First-principles data

revPBE predicts that ordered Ba₀.₅Sr₀.₅Zr₀.₅Ti₀.₅O₃ [Pmmm] (remark: doubtful: the cell and its end members may not have kept one structure) has an E_mix (ref. Ba₂ZrTiO₆ and Sr₂ZrTiO₆, both P4/mmm) of 2.501 meV atom⁻¹.

DFT-PBEsol gives the (010) surface plane of ordered Hf₀.₅Zr₀.₅O₂ [Pmmn] (5.4 Å film) an ionization energy of 4.93 eV.

DFT-PBE gives the (100) surface plane of ordered Sb₀.₅PAs₀.₅Ga [Imm2] (3.9 Å film) an ionization energy of 5.11 eV.

DFT-PBE gives tin at the gallium position (SnGa) (site 1 of 3) in ordered Ga₁.₅Al₀.₅O₃ [R3] (1 in 12) a substitution energy of 2.72 eV.

DFT-PBEsol gives alpha-CsCl [Pm-3m] a unit-cell parameter a of 4.071 Å, a theoretical density of 4.144 g cm⁻³, a ⟨dNN⟩ of 3.525 Å and an average bond length from Cs to its 8 closest atoms of 3.525 Å. In experiments on CsCl (Pm-3m), a = 4.12 Å and the density is 4 g/cm³.

DFT-PBEsol predicts that the (100) surface plane of C54 TiSi₂ (7.1 Å film) has a work function φ of 3.98 eV. Measurements on TiSi2 (Fddd) find a work function of 4 eV (approximate mid-value of reported values).

DFT-PBEsol gives the (100) surface plane of ZrTa₂C₃ [P2₁/m] (16.6 Å film) a specific surface energy of 3.47 J/m^2.

DFT-PBE predicts that a neutral As vacancy (next to 2 Al and 2 Ga) in Ga3AlAs2Sb2 [Pmm2] (32-atom cell, from the pure elements) has a formation enthalpy of 3.03 eV.

TPSS predicts that Au substituting for Cu in L11 NiCu [R-3m] (25% Au) (remark: doubtful) has a DOS spin polarization near EF of -32.24 % and a total magnetic moment per cell of 1.239 Bohr magnetons.

SevenNet-0 (machine-learned potential) gives Co₃ZnSi₅ [P3m1] (remark: without LO-TO splitting) a highest-frequency Γ mode without LO–TO splitting of 348 cm^-1.

RPBE+D3 gives a sheet of CuSnO2 [P4mm] (3 layers) (remark: doubtful) a DOS within ~0.2 eV of EF of 0.317 states/eV per atom.

r²SCAN+rVV10 predicts that molybdenum at the niobium position (MoNb) (site 2 of 2) in LaYNb₂O₈ [C2] (1 in 4) (remark: doubtful: it includes the strain energy of another functional's geometry) has a substitution energy of 3.36 eV.